Computed values

## Ag2 O12 V3 Y1 Zn2 (I4<sub>1</sub>/acd)
DFT-r2SCAN results
bulk modulus B: 119 GPa

## half-Heusler LiCdAs (F-43m)
DFT-r2SCAN results
bulk modulus B: 52 GPa

## B2 Ir1 W2 (Pnnm)
DFT-r2SCAN results
bulk modulus B: 354 GPa

## Ba3 O4 Pd1 (Immm)
r²SCAN+rVV10 results
bulk modulus B: 90 GPa

## Co1 Fe1 Si2 V1 W1 (Pmc2<sub>1</sub>)
DFT-PBEsol results
bulk modulus B: 259 GPa

## spinel Sn<sub>2</sub>GeN<sub>4</sub>
DFT-r2SCAN results
bulk modulus B: 203 GPa

## Cs4Mg3Br4Cl6 (Cmce)
DFT-r2SCAN results
bulk modulus B: 17 GPa

## C6 Cu3 Ge2 Li2 Na2 (P-3m1)
DFT-PBEsol results
bulk modulus B: 68 GPa